{"formula": "dissociative attachment (e + TeCl → Te + Cl⁻, gas phase)", "xc": "r2SCAN-D4//ωB97X-D3(BJ)", "remark": "not checked against measurements", "thermochemical threshold energy at 0 K [eV]": -0.85}
{"formula": "gas-phase ion-pair formation e⁻ + (SiMeCl2)2 → CH3SiCl2SiCl2CH2⁺ (rearranged) + H⁻ + e⁻", "case": "parent molecule: 1,1,2,2-tetrachloro-1,2-dimethyldisilane", "xc": "PBE0-D3(BJ)//ωB97X-D3(BJ)", "remark": "not checked against measurements", "thermochemical threshold energy at 0 K [eV]": 9.44}
{"formula": "the gas-phase dissociative electron attachment e⁻ + Si(tBu)F2 → SiF2 + tBu⁻", "xc": "r2SCAN-D4//ωB97X-D3(BJ)", "remark": "not checked against measurements", "thermochemical threshold energy at 0 K [eV]": 1.70}
{"formula": "gas-phase ion-pair formation e⁻ + SiMe2Cl → SiMe2⁺ + Cl⁻ + e⁻", "xc": "r2SCAN-D4//ωB97X-D3(BJ)", "remark": "not checked against measurements", "thermochemical threshold energy at 0 K [eV]": 8.02}
{"formula": "gas-phase electron-impact dissociative ionization N(OH) + e⁻ → N⁺ + OH + 2e⁻", "xc": "B2GP-PLYP-D3(BJ)//ωB97X-D3(BJ)", "remark": "not checked against measurements", "thermochemical threshold energy at 0 K [eV]": 17.48}
{"formula": "the gas-phase dissociative ionization e⁻ + GaCl(NH2)2 → Ga(NH2)2⁺ + Cl + 2 e⁻", "xc": "B2GP-PLYP-D3(BJ)//ωB97X-D3(BJ)", "remark": "not checked against measurements", "thermochemical threshold energy at 0 K [eV]": 11.14}
{"formula": "gas-phase dissociative ionization e⁻ + GaH(OtBu) → GaH + OtBu⁺ (rearranged) + 2 e⁻", "xc": "r2SCAN-D4//ωB97X-D3(BJ)", "remark": "not checked against measurements", "thermochemical threshold energy at 0 K [eV]": 8.45}
{"formula": "gas-phase ion-pair formation e⁻ + CMe4 → CH2tBu⁺ (rearranged) + H⁻ + e⁻", "case": "parent molecule: neopentane", "xc": "ωB97M-V//ωB97X-D3(BJ)", "remark": "not checked against measurements", "thermochemical threshold energy at 0 K [eV]": 9.95}
{"formula": "H⁻ + SiCl3CHSiCl3⁺ (rearranged) ion-pair channel of gas-phase CH2(SiCl3)2 under electron impact", "case": "parent molecule: bis(trichlorosilyl)methane", "xc": "r2SCAN-D4//ωB97X-D3(BJ)", "remark": "not checked against measurements", "thermochemical threshold energy at 0 K [eV]": 12.19}
{"formula": "the gas-phase dissociative ionization e⁻ + IrO2F → IrOF + O⁺ + 2 e⁻", "xc": "r2SCAN-D4//ωB97X-D3(BJ)", "remark": "not checked against measurements", "thermochemical threshold energy at 0 K [eV]": 18.46}
{"formula": "reaction In(SiH3)3(g) + e⁻ → In(SiH3)2⁺(g) + SiH3(g) + 2e⁻", "xc": "B2GP-PLYP-D3(BJ)//ωB97X-D3(BJ)", "remark": "not checked against measurements", "thermochemical threshold energy at 0 K [eV]": 8.53}
{"formula": "gas-phase dissociative electron attachment e⁻ + BCl3(PMe3) → BCl2(PMe3)⁻ + Cl", "xc": "r2SCAN-D4//ωB97X-D3(BJ)", "remark": "not checked against measurements", "thermochemical threshold energy at 0 K [eV]": 4.38}
{"formula": "the gas-phase dissociative electron attachment e⁻ + IrHCl → IrCl⁻ + H", "xc": "PBE0-D3(BJ)//ωB97X-D3(BJ)", "remark": "not checked against measurements; a ground state's spin is unsure", "thermochemical threshold energy at 0 K [eV]": 1.01}
{"formula": "gas-phase ion-pair formation e⁻ + GeH3(OiPr) → GeH2(OiPr)⁺ + H⁻ + e⁻", "xc": "CCSD(T)//ωB97X-D3(BJ)", "remark": "not checked against measurements", "thermochemical threshold energy at 0 K [eV]": 9.86}
{"formula": "gas-phase dissociative electron attachment e⁻ + SiCpCl3 → SiCpCl2⁻ + Cl", "xc": "ωB97M-V//ωB97X-D3(BJ)", "remark": "not checked against measurements", "thermochemical threshold energy at 0 K [eV]": 2.10}
{"formula": "electron-attachment-induced fragmentation of gaseous Ir(SiH3) into SiH3⁻ and a neutral iridium atom", "xc": "PBE0-D3(BJ)//ωB97X-D3(BJ)", "remark": "not checked against measurements", "thermochemical threshold energy at 0 K [eV]": 1.71}